Calculated properties

Calculations on a (100) slab of SnRh<sub>3</sub> in I4/mmm, no. 139 (4.0 Å film) with WC yield a workfunction of 4.61 eV.
With DFT-PBEsol, we obtain for the (001) surface of HfMoGe in Pnma (4.1 Å film) a workfunction of 4.46 eV.
With DFT-r2SCAN, we obtain for the (100) surface of Sr2IrO3 in Immm (7.3 Å film) a workfunction of 2.28 eV.
Calculations on a (311) slab of Cu3Au-type Ir<sub>3</sub>V (3.4 Å film) with HSE12s yield a workfunction of 4.63 eV.
With DFT-PBEsol, we obtain for a (11-20) slab of Y<sub>4</sub>ZnC<sub>2</sub>Bi in P-6m2, no. 187 (9.1 Å film) a workfunction of 3.00 eV.
Calculations on a (101) slab of FeTa<sub>5</sub> in P4/mmm, no. 123 (12.1 Å film) with DFT-PBEsol yield a workfunction of 3.80 eV.
With mTASK, we obtain for a 2D form of HfSbS<sub>4</sub> in C2/m, no. 12 (2 layers) (remark: doubtful) a workfunction of 5.69 eV.
With DFT-r2SCAN, we obtain for a (010) slab of Nb<sub>8</sub>Ge in Fmmm, no. 69 (9.7 Å film) a workfunction of 3.99 eV.
Calculations on a (010) slab of cobalt phosphosulfide (CoPS) in Pmn2<sub>1</sub>, no. 31 (8.7 Å film) with HISS (remark: doubtful) yield a workfunction of 5.35 eV.
Calculations on the (001) surface of CaNiGa4 in Pmma (6.8 Å film) with BEEF-vdW (remark: doubtful) yield a workfunction of 3.64 eV.
With DFT-PBEsol, we obtain for a (110) slab of PdIr<sub>2</sub>Ti<sub>3</sub> in P4/mmm, no. 123 (8.1 Å film) a workfunction of 4.18 eV.
With DFT-PBEsol, we obtain for a (110) surface slab of Co<sub>2</sub>NbMg (about 9 Å thick, with Ni for the outermost Co) a workfunction of 4.17 eV.